Calculated properties

| compound | symmetry | case | method | remark | result |
|---|---|---|---|---|---|
| Ru substituting for Cu at the Σ5 (310)[001] symmetric tilt grain boundary in θ-CuAl2 | - | solute coverage of 1.1 nm⁻² | DFT (PBEsol) | not checked against measurements; may include another fault beside the boundary; the solute's site lies off the boundary plane | segregation energy from the same sort of site in bulk CuAl2 (negative if bound) at the most stable site -0.02 eV |
| α-cristobalite SiO2(101) with 4.9 single silanols per nm² | - | gain peak (mostly the umbrella of CH3 bonded to C) in the infrared difference spectrum (after less before, reacting groups only, field normal to the surface, 20 cm-1 line width) of the step O-MoCl4* + AlEt3 → O-MoEtCl3* + AlEt2Cl (earlier: MoCl5 binds at O-H and loses Cl as HCl), 1.6 nm² cell | r2SCAN+rVV10 | not checked against measurements; the product may have lower forms | increase in infrared intensity per cell (equivalent single line of the same height) 4.5 km/mol |
| Ca,Ta co-doped antipolar orthorhombic Pbca HfO2 with 3.12% Ca and 6.25% Ta on the cation sites | - | fully relaxed Hf29Ta2CaO64 supercell, one special quasi-random structure | DFT (PBEsol) | not checked against measurements | shortest pseudocubic lattice parameter 4.990 angstrom; intermediate pseudocubic lattice constant 5.048 angstrom; length of the longest pseudocubic cell edge 5.217 angstrom |
| Si(100)-(2×1) passivated with one Cl per dimer atom (two per dimer) | - | etch step (*Si)SiCl3 + F(g) → *Si• + SiCl3F(g) (F• breaking the last Si-Si back bond; once the site has reacted with 2 Cl2), cell area 1.18 nm² | r2SCAN+rVV10 | this method missed its lab check on barriers; includes the strain of a crowded layer; no saddle was found; semilocal DFT tends to lower or remove radicals' barriers | activation energy from the initial state 0.00 eV; overall barrier including desorption (largest rise from any state to a later one) 0.31 eV |
| rearranged form of amorphous Al2O3 with F | - | one impact of a neutral 5 eV H atom, incident along the normal, aimed at a point 0.1 Å from the highest Al atom, on a line that passes 0.84 Å from F 1.3 Å above the top and 0.10 Å from Al at the top, slab at 0 K | r2SCAN molecular dynamics | one trajectory, not a mean; a learned potential made the glass | final KE of the retained atoms (t = 94 fs) 0.25 eV; increase in potential energy at the end of the 94 fs run 0.44 eV; energy lost to the surrounding solid (modeled as damping) by the end of the simulation at 94 fs 0.01 eV |
| gallium zinc oxide (amorphous, 1 Ga per 5 Zn) | - | O atom (bonded to 5 Zn; to 4 Zn without the defect; 4.00 Å from the defect) at an O vacancy holding one H (charge -1; as H on metal; the missing O was bonded to 4 Zn; nearest metals Zn at 1.9 Å, Zn at 2.0 Å, Zn at 2.1 Å, Zn at 2.2 Å and Zn at 3.4 Å) | DFT (r2SCAN) | not checked against measurements; a learned potential made the glass; it may ionize in a larger cell; metals trap two of the electrons, and in HSE06 such forms are almost never as stable as charge +1; without the cell's charged background, about 0.2 eV higher per unit of positive charge; with the core hole its sign may differ | ΔEB(O 1s, initial state) with respect to the pristine-film O average -0.21 eV; O 1s binding energy shift without final-state effects, relative to the same atom in the absence of the defect -0.13 eV |
| hexagonal BN | - | nearest-neighbor N_B–Be_B pair, at the measured lattice, charge 0, spin 1/2, about Cs symmetry, nucleus: B with 3 N at 1.43 to 1.46 Å, 2.48 Å from the atom with the most spin | hybrid DFT (HSE06) | in a test radical the isotropic part was over 25% off the all-electron value | a_iso(¹¹B) -3.94 MHz; dipolar hyperfine coupling T of ¹¹B (A∥ = a_iso + 2T) -1.67 MHz |
| NH2/H-terminated GaN(10-10) (NH2 on every top Ga, H on every top N) with 4.1 HCl nm⁻² adsorbed | - | removal of one surface atom as NH3(g), cell area 0.99 nm² | RPBE//r2SCAN+rVV10 | not checked against measurements; an upper bound | lowest removal energy found among the sites, with any ligands supplied by the surface 0.27 eV |
| hydrogen-passivated germanium (110) surface outside the reaction site | - | reaction SnH3* + H* → SnH2* + H2(g) (elimination from an adsorbed fragment; the group's H leaves with the other site's H) at two bonded surface atoms (Ge-SnH3 and Ge-H), surface supercell of 1.36 nm² | HSE06-D3(BJ)//r2SCAN+rVV10 | not checked against measurements | reaction barrier 1.51 eV; barrier for the back reaction of the adsorbed products 0.32 eV |
| a-In–Ga–Zn–O with cation ratio In:Ga:Zn = 2:1:2 | - | O atom (bonded to 1 In and 2 Zn; to 2 In and 1 Zn without the defect; 3.25 Å from the defect) at an O vacancy with one H 3.2 Å away (charge -1; as H on metal; the missing O was bonded to 1 In, 1 Ga and 2 Zn; the metals nearest to the vacant site are Ga at 1.5 Å, In at 1.9 Å, Zn at 2.2 Å, In at 3.0 Å and In at 3.6 Å) | DFT (r2SCAN) | not checked against measurements; a learned potential made the glass; metals trap two of the electrons, and in HSE06 such forms are almost never as stable as charge +1; without the cell's charged background, about 0.2 eV higher per unit of positive charge; with the core hole its sign may differ | ΔEB(O 1s, initial state) with respect to the pristine-film O average -0.27 eV; O 1s binding energy shift without final-state effects, relative to the same atom in the absence of the defect -0.27 eV |
| a-In–Ga–Zn–O with cation ratio In:Ga:Zn = 1:3:6 | - | Ga atom (bonded to 4 O; 3.24 Å from the defect) at an O vacancy holding one H (charge -1; as H on metal; the missing O was bonded to 1 Ga and 3 Zn; nearest metals Zn at 1.7 Å, Ga at 1.8 Å, Zn at 2.1 Å, Zn at 2.1 Å and Ga at 3.4 Å) | DFT (r2SCAN) | such values missed their lab check; a learned potential made the glass; it may ionize in a larger cell; metals trap two of the electrons, and in HSE06 such forms are almost never as stable as charge +1 | ⁷¹Ga quadrupolar coupling constant C_Q 15.3 MHz; asymmetry parameter of the nuclear quadrupole interaction 0.57 |
| free-standing (111)-cut slab of CaF₂-type CeO2 (Fm-3m) containing 6 cation planes | - | 1×2 surface cell, unpassivated surfaces, 2 La_Ce and 1 V_O per 102 Å² supercell, dopants in the central layers of the slab | r2SCAN+rVV10 | not checked against measurements | average effective coordination number of La 7.8; average bond length around lanthanum 2.468 angstrom; average net Bader charge per La atom 2.15 e; shortest La–La distance 3.82 angstrom; d_min(La–V_O) 4.49 angstrom; average bond vector change in regions remote from the dopants 0.02 angstrom |
| zinc-blende Si0.5Ge0.5 | - | nearest-neighbor V_Si–P_Ge pair, an ordered alloy, charge -1, C3v symmetry, local vibrational mode: the only one, 2-fold degenerate | HSE06 at r2SCAN's lattice | the ground state's spin is unsure; another spin is lower in r2SCAN | harmonic mode frequency ω (64-site supercell, Brillouin zone sampled at one point) 445 cm-1 |
| Al0.25Ga0.75N/GaN(0001) with the Al0.25Ga0.75N coherently strained to the substrate | - | Ga atom (bonded to 3 N at 1.96 to 2.00 Å; 1.9 Å from the defect's centre; 6.1 Å into the Al0.25Ga0.75N from the interface at the N face (000-1) of GaN) at an N vacancy (charge 0; spin moment 1 μB; 6.1 Å into the Al0.25Ga0.75N from the interface at the Ga face (0001) of GaN) in a stack | HSE06 ΔSCF | atoms' shifts narrowly missed their lab check; one small model of the interface; the alloy is an ordered stand-in; the mean of any spin-split line; includes this model's interface dipole | shift in the gallium 2p core-electron binding energy from its mean inside the pristine GaN -0.20 eV |
| clean GaAs(110) | - | C atom (in C2H5; bonded to 2 H and C, and to Ga of the surface) of reacted GaEt3 (split into C4H10Ga (on As) and C2H5 (on Ga)), areal coverage of 0.74 per square nanometer | HSE06 ΔSCF on r2SCAN+rVV10 geometries | not checked against measurements; other products may be lower | C 1s binding energy shift referenced to C bonded to 2 H, C and Ga in gaseous triethylgallium -1.43 eV |
| rutile TiO2 supercell (16 formula units) containing 1 interstitial H plus 1 In substituting for Ti | - | lowest-energy configuration found, relaxed to zero stress, space group P1, parent rutile axes with a ≤ b | DFT-LDA | not checked against measurements; the rutile cell can't hold a distortion that may lower it; the cell is polar, so this may be a frozen ferroelectric's response; undoped rutile TiO2 comes out much too soft; includes local shifts around the defects | polarization P from ionic displacements and formal charges 4.3 μC/cm2 |
| 4H-SiC | P63mc, #186 | vanadium on the Si site complexed with Cl on the C site, 4H, charge -1, S = 3/2, hexagonal C and Si sites, approx. Cs symmetry | r2SCAN on HSE06 geometries | - | summed spin population Σρ(C) 0.20 electrons; summed spin population Σρ(Cl) 0.11 electrons; summed spin population Σρ(Si) 0.43 electrons; summed spin population Σρ(V) 2.26 electrons |
| indium gallium oxide (amorphous, 1 In per 2 Ga) | - | In atom (bonded to 5 O; 3.17 Å from the defect) at interstitial H (charge -1; as H on metal; nearest metals Ga at 1.6 Å, Ga at 2.0 Å, Ga at 2.9 Å, Ga at 3.0 Å and In at 3.1 Å) | HSE06 on r2SCAN geometries | such values missed their lab check, which had only other elements; a learned potential made the glass; usually not the lowest form at this charge | C_Q (e²qQ/h) of ¹¹⁵In -212 MHz |
| clean Si0.5Ge0.5(001)-2×1, strained to the lattice of Si (−2.0%) | - | reaction Sn (adatom) + Si (top layer) → Sn (top layer) + Si (adatom) (an adatom's exchange into the top layer), 2.36 nm² cell | HSE06-D3(BJ)//r2SCAN+rVV10 | not checked against measurements; a structure isn't fully relaxed; one random arrangement of the alloy | reaction barrier 1.85 eV; reverse barrier 1.06 eV |
| extra Ti atom in fluorosilicate glass (SiOF) with 7% F | - | charge state 0, averaged over cells | PBEsol on r2SCAN geometries | not checked against measurements; the glass is a bond-switching model; charge or spin leaves the guest in some cells; a lower path may be missing | energy barrier to migrate 10 Å from the most stable site 2.18 eV |
| (001)-oriented polar orthorhombic Hf0.5Zr0.5O2 (space group Pca2_1) between short-circuited tantalum-terminated TaN(111) electrodes | - | 8 cation planes thick, ordered alloy, rock-salt TaN strained to fit the film, abrupt single-domain model, polarization counted from cubic fluorite, with 1 O removed for each outermost cation at its top interface, polarized away from the top interface | TASK on r2SCAN+rVV10 geometries | the same calculation in HSE06 missed its lab check | n-type Schottky barrier with polarisation pointing away from the interface 1.86 eV; Schottky barrier for electrons ΦBn (P toward the contact) 2.19 eV; EF − EV at the interface that the polarisation points away from 3.49 eV; hole barrier height for polarization directed toward the interface 3.16 eV |
| pristine (0001) facet of Co | - | ordered monolayer of the carboxylic acid C8H8O2 (R-COOH → RCOO* + ½ H2, R = benzyl), packing density 3.81 molecules/nm², 2 per supercell | BEEF-vdW on rev-vdW-DF2 geometries | not checked against measurements | average reaction energy per adsorbate (uncoated surface and gas as reference, negative = favourable) -0.97 eV; Φ_bare 5.14 eV |
| (001) silicon with a Si4O5N2 overlayer | - | Si dangling bond (backed by three Si, a centre of the Pb family) with B in place of the Si near the interface, 0.9 Å on the silicon side of interface no. 1 | hybrid DFT (HSE06) | one site in one model; this method missed its lab check | one third of the trace of the 11B hyperfine tensor A, atom with the most spin, charge state -1 39.8 MHz |
| cubic Ta | Im-3m, #229 | Br interstitial migration, p(Br2) = 1 bar, dilute-solution approximation, compound formation neglected | r2SCAN+rVV10 + harmonic transition-state theory on rescaled r2SCAN geometries and vibrations | not checked against measurements | common logarithm of the permeability coefficient in atoms per metre per second at 100 °C -41.3; common logarithm of the permeability coefficient in atoms per metre per second at 400 °C -15.3; common logarithm of the permeability coefficient in atoms per metre per second at 800 °C -3.2 |